Calculated properties

[rev-vdW-DF2] reaction NiCp(NO)* → Ni(cyclo[CCHCHCHCH])(NO)* + H* on Ni/Si-terminated NiSi(111) precovered with 7.8 Ni per nm², supercell area of 1.16 nm² (remark: this method missed its lab check on clean surfaces' barriers; it binds differently on the clean surface): change in apparent activation energy relative to the clean surface, both measured from the gas phase = -1.40 eV
[r2SCAN] In-Zn-O in the amorphous phase (In:Zn at. ratio 1:3), Zn atom (bonded to 4 O; 3.36 Å from the defect) at an O vacancy holding one H (charge +1; as H on metal; the missing O was bonded to 4 Zn; nearest metals Zn at 1.9 Å, Zn at 2.0 Å, Zn at 2.1 Å, Zn at 2.7 Å and Zn at 3.4 Å) (remark: not checked against measurements; a learned potential made the glass; without the cell's charged background, about 0.2 eV higher per unit of positive charge; with the core hole its sign may differ): initial-state ΔBE(Zn 1s) vs. the Zn mean in the defect-free film = 0.45 eV, Zn 1s binding energy shift without final-state effects, relative to the same atom in the absence of the defect = 0.12 eV
[PBEsol ΔSCF on r²SCAN+rVV10 geometries] AlN(0001) with 75% OH and 25% H₂O on the top-layer Al sites, surface O atom (bonded to Al, and to Si of the adsorbate; level with the adsorbate-free surface's top heavy atom) beside intact adsorbed SiH2Cl2, adsorbed at an areal density of 1.00/nm² (remark: its lab check passed, but had no case like this; the slab has an unscreened polarization field; the surface is metastable, as it has a lower form; the slab's own field lowers the top's lines by roughly 0.55 eV against the substrate's; at best metastable, as a reacted form is lower; a bond of the surface opens): binding energy Eb of the oxygen 1s level with respect to the vacuum level of the surface without adsorbates (calibrated to one measured line) = 535.53 eV
[optB86b-vdW on r²SCAN geometries] ruthenium monosilicide (Pm3̄m), Cr-on-Si substitution (remark: not checked against measurements): Cr impurity formation energy, referenced to bulk Cr and bulk Si = 0.97 eV
[HSE06] V_O near the interfaces of SiO₂ on polar-terminated Al₀.₂₅Ga₀.₇₅N, 1.1 Å into the amorphous SiO2 from interface 2, the N face, (000-1), of Al0.25Ga0.75N against SiO2, total charge 0, reaction: Si-Si + a free H atom → Si• + H-Si, or a bridge of H (remark: one path at one site in one model; not checked against measurements): ΔE‡ (forward) = 0.63 eV, activation energy of the reverse reaction = 1.70 eV, EFS − EIS = -1.07 eV
[r2SCAN] interstitial Ti in amorphous Al₃O₃N, charge state 0, averaged over cells (remark: a learned potential made the glass; charge or spin leaves the guest in some cells): Bader net charge qB of Ti at the top of the migration barrier = 1.17 e, M_tot at the migration TS = 2 Bohr magnetons, distance between Ti and the closest neighboring atom in the activated state of migration = 1.94 Å, strain energy of the glass at the transition state of migration = 7.21 eV
[PBEsol] tetragonal P42/nmc HfO₂ with La substituting 3.12% of the cation sites and H substituting 1.56% of the anion sites, σ = 0, single SQS configuration, Hf₃₁LaO₆₃H (remark: not checked against measurements): calculated energy gap (counting any defect levels) = 4.38 eV
[DD-PBE0 on HSE06 geometries] rutile tin dioxide (P4₂/mnm), Cr-on-Sn substitution, charge 0, spin 1, about D2h symmetry, nucleus: Sn with 6 O at 2.05 to 2.11 Å, 3.68 Å from the atom with the most spin, mean of 4 alike (remark: the isotropic part lacks core polarization): Fermi contact term of the ¹¹⁹Sn hyperfine interaction = -29.3 MHz, anisotropic ¹¹⁹Sn hyperfine coupling constant b (A∥ = a + 2b) = -1.94 MHz
[HSE06] P on In's site near the interface of Al2O3 on In-terminated InP(001), 0.9 Å into the InP from interface 1, the upper cation-terminated (001) face of InP against Al2O3, at a site bonded to 2 O + 2 P, Fermi level at the VBM of InP, against black P and tetragonal In (remark: one site in one model; includes a wider rearrangement of the stack; a hybrid's energy for a metal is a doubtful reference; not checked against measurements): formation energy for a defect charge of 0 = 0.53 eV, formation energy for a defect charge of -2 = 4.15 eV
[r²SCAN+rVV10//rev-vdW-DF2] loss of one Br atom from adsorbed MoO₂Br₂ to the Mo(321) surface, leaving MoO₂Br* and Br*, at a hydrogen precoverage of 10.8 atoms per nm², supercell area of 1.11 nm² (remark: the same calculation in rev-vdW-DF2 missed its lab check on clean surfaces' barriers; the layer rearranges into a higher form than its reference, and a lower one may exist; the clean surface's value is doubtful): change in apparent activation energy relative to the clean surface, both measured from the gas phase = 1.59 eV
[r2SCAN] S substituting for Ru at the metastable form of the coincidence interface of RuAl(110) with O-terminated α-quartz SiO2(0001), substituting for Ru 0.9 Å from the interface plane, one solute atom per 1.26 nm², matched at 10:6 surface cells, rotated by 0°, SiO2 strained by 1.1% and -1% (remark: not checked against measurements; an idealized interface, with no sites tried inside the SiO2; the partner has distorted; the clean interface may be only metastable; the host has moments that may be an artifact; the interface was relaxed in a higher electronic state; it has split into two defects; the solute relaxes over 1 Å off that site): segregation energy E_seg (zero: solute substituting in bulk RuAl, negative: bound) = -4.49 eV
[r²SCAN ΔSCF on r²SCAN+rVV10 geometries] OH-terminated m-ZrO₂(001) (7.5 bridging OH nm⁻²), surface O atom (bonded to 2 Zr, and to Ta of the adsorbate; 0.6 Å below the adsorbate-free surface's top heavy atom; one of 2 alike) beside the adsorbed product of the step O-H* + Ta(NtBu)(NEt2)3 → O-Ta(NtBu)(NEt2)2* + HNEt2, adsorbed at an areal density of 0.93/nm² (remark: its lab check passed, but had no case like this; the product may have lower forms): binding energy Eb of the oxygen 1s level with respect to the vacuum level of the surface without adsorbates (calibrated to one measured line) = 534.66 eV, O 1s chemical shift referenced to the substrate's own O 1s line = -0.36 eV, initial-state term of ΔEB(O 1s) relative to the substrate line = -0.38 eV, O 1s core-level shift from the substrate line (final-state part only) = 0.02 eV
[optB88-vdW//rev-vdW-DF2] CH₂CHCH₂O/Ni(111) adsorption system (remark: the same calculation in rev-vdW-DF2 missed its lab check): E_form (ref. CH₄(g), H₂O(g), H₂(g)) = 2.62 eV
[ωB97M-V/SMD//B3LYP-D4] aqueous cleavage of the Ti-N bond of Ti(OOH)(OH)2-NHTi(OH)3 (a cluster model of titanium nitride in peroxide) by acid hydrolysis with H3O⁺, 3 additional explicit water molecules, 1 M etchant, hydrolysis (remark: this method missed its lab check; includes the metal's uptake of water; the metal may hold too few waters; forms with a further bridge, which can be much lower, were left out): relative Gibbs energy of the pre-reactive complex (25 °C, separated reactants as zero) = -36.6 kJ/mol, Gibbs free energy of activation for Ti–N bond cleavage at 25 °C relative to the separated reactants = -13.0 kJ/mol, Gibbs free energy of the product complex relative to the separated reactants at 25 °C = -111.0 kJ/mol
[HSE06-D3(BJ)//r²SCAN+rVV10] H-Si(100) surface (2×1, 1 H on each dimer atom), etch step (*Si)2(*SiH)Si• + PF5(g) → (*Si)2(*SiH)SiF + PF4(g) (the dangling bond taking F from PF5), cell area 1.18 nm² (remark: its k-points omit Γ, so the gap may be too wide): calculated initial thin-slab band gap including surface states = 1.47 eV, energy of the highest occupied state of the initial slab, referenced to vacuum = -5.29 eV, lowest unoccupied level of the slab relative to the vacuum level before reaction = -3.82 eV
[HSE06-D3(BJ)//r²SCAN+rVV10] amorphous Si3N4 with 4.3 F and 4.3 NH per nm², etch step (*N)2(*NH)SiF + HF(g) + H2O(g) → (*N)(*NH)SiF2 + *NH + H2O(g) (HF breaking the Si-N back bond (to *N), with H2O as the proton's relay), at the Si that starts bonded to F at 1.59, N at 1.69, N at 1.80 and N at 1.84 Å, whose 1.80 Å bond breaks, 1.16 nm² cell (remark: not checked against measurements; one patch of a glass that a learned potential made; one site of one small amorphous model; the surface is metastable, as it has a lower form): pre-reaction coadsorption energy of the two molecules (negative values indicate binding) = -1.15 eV, ΔE on going from isolated reactants to isolated products at the preferred site among those tested = -2.17 eV
[B2GP-PLYP-D3(BJ)//ωB97X-D3(BJ)] gas-phase dissociative electron attachment e⁻ + Nb(O)HEt2 → Nb(O)HEt⁻ (rearranged) + C2H5 (remark: not checked against measurements): thermodynamic threshold (T = 0 K) = 1.95 eV
[r²SCAN molecular dynamics] silicon carbide (P6₃mc), struck C lattice atom, 4H polytype, PKA on one of the inequivalent sites with 4 Si nearest neighbors, 192-atom supercell at 0 K, recoil along [0.01 0.04 -0.05 1], 69° from the direction to a bonded neighbor, impact parameter 0.1 Å with the Si atom 3.1 Å ahead, single trajectory at a PKA energy of 67.5 eV: kinetic energy of the primary knock-on atom at 2.4 fs = 63.58 eV, kinetic energy of the primary knock-on atom at 3.44 fs = 60.90 eV, kinetic energy of the primary knock-on atom at 4.86 fs = 55.24 eV, kinetic energy of the primary knock-on atom at 7.12 fs = 22.78 eV, kinetic energy of the primary knock-on atom at 10.87 fs = 9.31 eV, kinetic energy of the primary knock-on atom at 16.29 fs = 11.94 eV
[PBEsol] (101) surface of α-cristobalite SiO₂ with 4.9 Q³ silanols/nm², band of the O-H stretch of weakly hydrogen-bonded OH bonded to Si (one mode per cell) at the reacting site after the step O-Hf(OMe)3* + H2S → O-Hf(OMe)2(SH)* + MeOH (earlier: Hf(OMe)4 monomer binds at O-H and loses OMe as MeOH), 1.6 nm² surface cell (remark: the product may have lower forms): average bond length for the stretching mode = 0.988 Å
[r2SCAN] amorphous In-Zn oxide (In:Zn = 1:1), Zn atom (bonded to 4 O at 1.92 to 2.04 Å), defect-free, quenched sample 5 (remark: such values missed their lab check; a learned potential made the glass): C_Q(⁶⁷Zn) = 21.3 MHz, quadrupolar asymmetry = 0.80
[ωB97M-V/C-PCM//B3LYP-D4] Ti-N scission by NH₃ at an oxidized Ti nitride surface (aqueous, cluster model Ti(OH)₃-NHTi(OH)₃), 3 additional explicit waters, etchant concentration 1 mol/L, via initial coordination of the entering group to the metal (remark: this method missed its lab check; the change with temperature is unreliable; the metal has fewer neighbors than in many solids, so may react far more easily than its film; the metal may hold too few waters; ωB97M-V's barriers on metals are below measured ones; forms with a further bridge, which can be much lower, were left out): log10 of the per-bond transition state theory rate in s⁻¹ at 80 °C in 1 M etchant = 9.7
[HSE06 on r²SCAN geometries] a-In–Ga–Zn–O with cation ratio In:Ga:Zn = 2:3:1, O atom (bonded to 1 In, 2 Ga and 1 Zn; to 1 In and 2 Ga without the defect; 3.69 Å from the defect) at interstitial H (charge -1; as a hydroxyl; nearest metals Ga at 2.5 Å, In at 2.7 Å, In at 2.8 Å, In at 3.0 Å and Ga at 3.0 Å) (remark: such values missed their lab check; a learned potential made the glass; it may ionize in a larger cell; metals trap two of the electrons, and in HSE06 such forms are almost never as stable as charge +1): C_Q(¹⁷O) = 2.19 MHz
[HSE06 on r²SCAN geometries] In-Zn-O in the amorphous phase (In:Zn at. ratio 2:1), O atom (bonded to 2 In and 2 Zn at 1.91 to 2.24 Å), quenched structure 7, no defects (remark: such values missed their lab check; a learned potential made the glass): C_Q(¹⁷O) = 2.50 MHz
[RPBE ΔSCF on r²SCAN+rVV10 geometries] clean Cu(111), C atom (in C10H14CuO4; bonded to H, 2 C and Cu) of the adsorbed product of the step Cu(acac)2 → Cu(acac)* + acac*, adsorbed at an areal density of 1.14/nm² (remark: its lab check passed, but had no case like this; the product may have lower forms): C 1s binding energy (referenced to the Fermi level, calibrated to one measured line) = 284.11 eV
[rev-vdW-DF2//r²SCAN+rVV10] fluorinated monoclinic HfO2(-111), with 18.3 F per nm², reaction Hf(OCH3)4* → Hf vacancy + Hf(OCH3)4(g) at a top Hf atom (originally bonded to 6 F; already out on the surface, 6.3 Å from its lattice site), in a rebuilt form of the surface, 1.31 nm² cell (remark: not checked against measurements; includes a rearrangement of the surface; the surface has many rebuilt forms, and lower ones may exist; the surface is metastable, as it has a lower form): desorption energy of the volatile etch product = 2.94 eV
[r²SCAN on HSE06 geometries] rutile germanium dioxide (P4₂/mnm), As-Si pair (As_Ge–Si_Ge), charge 0, spin 1/2, about C2v symmetry, nucleus: Si with 6 O at 1.78 to 1.86 Å, part of the defect, 2.86 Å from the atom with the most spin (remark: this charge is never the stable one; the isotropic part lacks core polarization): ²⁹Si Fermi contact term = -22.4 MHz, ²⁹Si anisotropic HFCC A_aniso (A∥ = A_iso + 2A_aniso) = 0.25 MHz
[ωB97M-V/SMD//B3LYP-D4] In–N bond breaking in In(OH)F(H₂O)-NHIn(OH)₂(H₂O) (InN model cluster) by H₂O₂(aq) with its O–O bond retained, 3 additional explicit waters, etchant concentration 1 mol/L, via initial coordination of the entering group to the metal (remark: this method missed its lab check; the metal has fewer neighbors than in many solids, so may react far more easily than its film; the metal may hold too few waters; ωB97M-V's barriers on metals are below measured ones; forms with a further bridge, which can be much lower, were left out): gas-phase electronic component of the free-energy barrier at 25 °C = 59.8 kJ/mol, continuum solvation term of the activation Gibbs energy ΔG‡ at 25 °C = 8.4 kJ/mol, ZPE correction to the activation free energy at 25 °C = -2.5 kJ/mol, thermal enthalpy term in the activation free energy at 25 °C = -3.8 kJ/mol, −TΔS contribution to ΔG‡ at 25 °C = 7.9 kJ/mol
[G0W0@ωB97X-D3(BJ)//ωB97X-D3(BJ)] gaseous SnMe3(NiPr2), name: (diisopropylamido)trimethyltin: binding energy of occupied level 1 counted down from the HOMO, degenerate levels counted once = 7.6 eV
[r²SCAN ΔSCF on r²SCAN+rVV10 geometries] amorphous InGaZnO₄ surface with OH at an areal density of 6.9 nm⁻², C atom (in C8H18N2W; bonded to 3 H and C; one of 6 alike) of the adsorbed product of the step O-H* + O-W(NtBu)2(NMe2)* → (O)2W(NtBu)2* + HNMe2 (earlier: W(NtBu)2(NMe2)2 binds at O-H and loses NMe2 as HNMe2), adsorbed at an areal density of 0.86/nm² (remark: not checked against measurements; one small patch, and a learned potential made the glass; the surface is metastable, as it has a lower form; the product may have lower forms): core-level C 1s binding-energy shift (relative to C bonded to 3 H and C in gaseous W(NtBu)2(NMe2)2) = -0.19 eV, initial-state part of the C 1s shift (relative to C bonded to 3 H and C in gaseous W(NtBu)2(NMe2)2) = 0.43 eV, final-state (screening) part of the C 1s shift (relative to C bonded to 3 H and C in gaseous W(NtBu)2(NMe2)2) = -0.62 eV
[r²SCAN-D4//ωB97X-D3(BJ)] MoI₄ + H₂ → MoH₂I₄ (gas phase, oxidative addition) (remark: the same calculation in ωB97M-V missed its lab check on transition metals' reaction enthalpies): ΔH_rxn at 298 K = 100.5 kJ/mol
[HISS] bixbyite indium oxide (Ia3̄), C-on-O substitution, net magnetization 1 μB (q = +5), 0 μB (q = +4), metastable geometry for q = +4 (remark: it has rearranged away from the named sites; one charge is never the lowest (negative U); the same atoms are lower as another defect; an unsure charge correction; the host also self-traps holes; such barriers missed their lab check, and real ones can be far lower): classical hole capture barrier at charge +4 from the configuration coordinate diagram = 0.23 eV
[PBEsol ΔSCF on r²SCAN geometries] a-Al₂O₃ between two Mo(110) contacts (6.2 extra O/nm²), O atom (bonded to 4 Al at 1.79 to 2.27 Å; 3.5 Å from the defect's centre; 3.5 Å into the amorphous Al2O3 from the electrode's outer plane) at N on O's site (1.0 Å outside the electrode's outer plane) in a stack (remark: atoms' shifts narrowly missed their lab check; one small model of the interface; the stack has a lower, rebuilt form; includes a wider rearrangement of the stack; atoms move off their sites): ΔEB(O 1s) relative to the same atom in the defect-free system = -0.23 eV, O 1s chemical shift due to initial-state effects, relative to the same atom in the defect-free system = -0.29 eV, O 1s ΔBE, final-state part (with defect minus without, same atom) = 0.06 eV